DFT results

Compound & Symmetry & System & Theory & Remark & Result & experimental value \\
\hline
Be2Cd3S5 & Cm, monoclinic & Se_S (site 5 of 5), 1 in 15 & PBE & - & a-axis lattice constant 6.722 Å; length of lattice vector b 3.881 Å; c lattice constant 16.53 Å; ⟨d⟩ from the doped site to its 4 NNs 2.608 Å; volume change per atom 1.025 % & - \\
W3NbS7Se & P3m1, trigonal & Se_S[0] (site 2 of 7), 36-atom cell, from the pure elements & PET-OMat-S (machine-learned potential) & doubtful: it includes the strain energy of another functional's geometry & formation energy E_f 0.43 eV & - \\
SnSi & P1, triclinic & - & LDA & doubtful: it includes the strain energy of another functional's geometry & ΔH_mix from the R-3 end members Si and Sn 113.1 meV per atom & - \\
B3NP2 & Imm2 & (100) surface, 6.0 Å film & r2SCAN & - & mean NN distance 1.640 Å; slab thickness between the outermost nuclei 4.900 Å; min. internuclear distance 1.452 Å & - \\
In3NAs2 & P3m1, trigonal & Ge_As (site 1 of 2), 25% Ge & LDA & - & electronic density of states near the Fermi level (within about 0.4 eV) 0.206 states/eV per atom & - \\
2H-GeC & - & H_i[0], 48-atom cell & r2SCAN+D3(BJ)-ATM & - & total spin magnetic moment of the cell 1 μB; max. atomic spin moment ms 0.071 μB & - \\
Zn3Mg5O8 & P-1, triclinic & Va_O[0] (site 3 of 4), 32-atom cell & PBE & - & mean outward relaxation of the nearest neighbours around the defect -0.066 Å; displacement d_max of the most displaced host atom 0.288 Å & - \\
(110) CrLiCsO4 surface & F-43m, cubic & 8.7 Å film & PBE0 & doubtful & ionization potential 7.82 eV & - \\
clausthalite (PbSe) & - & (110) face, 13.1 Å film & HSE06@PBE & - & electron affinity 3.67 eV & PbSe (Fm-3m): electron affinity = 4.2 eV \\
AlGa3As4 & Amm2, orthorhombic & P_As (next to 4 Ga), 1 in 16 & PET-OMAD-S (machine-learned potential) & - & substitution energy -0.14 eV & - \\
Cd4MgSe3Te2 & Cm, monoclinic & Va_Te[0] (next to 4 Cd), 30-atom cell, from the pure elements & LDA & - & formation energy E_f 2.30 eV & - \\
Yb4SeS3 & Pm-3m & - & r2SCAN+rVV10 & doubtful: it includes the strain energy of another functional's geometry & alloy formation enthalpy from the Fm-3m parent compounds YbSe and YbS 14.79 meV per atom & - \\
WSi2 & - & (0001) slab, about 9 Å thick, with Sn for the outermost Si & r2SCAN & - & work function 3.64 eV & - \\
TiSrO3 & R3m, rhombohedral & - & PBE & - & computed largest energy gap near the Fermi level 1.995 eV; computed energy gap between occupied and unoccupied states 1.995 eV & TiSrO3 (Pm-3m): band gap = 3.2 eV (bulk) \\
Sn2ZnMg3O8 & Pm, monoclinic & - & r2SCAN & - & harmonic average of the effective mass of holes over crystal directions 3.767 m0 & - \\
Ir4GeSi3 & Pmc2_1, orthorhombic & As_Si (site 2 of 3), 8.33% As & PBEsol & - & electronic density of states near the Fermi level (within about 0.4 eV) 0.391 states/eV per atom & - \\
C40 NbSi2 & P6_222, hexagonal & - & LDA & doubtful: it includes the strain energy of another functional's geometry & ΔHf -0.64 eV atom⁻¹ & formation enthalpy = -32.1 kcal/mol, or -0.464 eV/atom (298 K) \\
Ba3Al3SiGe2 & R32 & (10-10) surface, 6.6 Å film & PBEsol & - & electronic density of states near the Fermi level (within about 0.2 eV) 0.383 states/eV per atom & - \\
AlGa5As6 & C222, orthorhombic & - & PBE & - & harmonic average of the effective mass of holes over crystal directions 0.070 m0 & - \\
(101) NiO surface & P4_2/mmc, tetragonal & 4.9 Å film & RPBE & - & surface formation energy 0.82 J/m^2 & - \\
HfGeW2O10 & Pmm2, orthorhombic & - & PBEsol & - & mass density 7.360 g/cm³; mean NN distance 1.849 Å; a-axis lattice constant 3.731 Å; length of lattice vector b 7.366 Å; c lattice constant 6.393 Å; avg. distance from Hf to its 7 NNs 2.157 Å & - \\
Be4Se3S & P-43m, cubic & - & r2SCAN & - & volume per atom 16.5 A^3/atom & - \\
(001) rocksalt PbTe surface & - & 12.9 Å film & PBE & doubtful: it includes the strain energy of another functional's geometry & surface formation energy 0.14 J/m^2 & - \\
Ti2C & Fd-3m & neutral O interstitial, 24-atom cell & PBE & - & electronic density of states near the Fermi level (within about 0.4 eV) 0.521 states/eV per atom & - \\